bare Ru(0001) surface, reaction Hf(NMe2)4 → C8H23HfN4* + H* (by C-H scission; Hf(NMe2)4 = tetrakis(dimethylamido)hafnium) at a full inhibitor layer of CF3COOH (bound by CF3COOH → C2O2F3* + ½ H2; 6.3 per nm²), simulation cell cross-section 1.57 nm² by r2SCAN+rVV10 (remark: other bonds change too; the inhibitors move aside, over an unknown barrier) -> atoms-in-molecules (AIM) charge of the reacting Ru atom at the transition state 0.09 e, atoms-in-molecules (AIM) charge of the reacting C atom at the transition state 0.50 e, atoms-in-molecules (AIM) charge of the reacting H atom at the transition state -0.15 e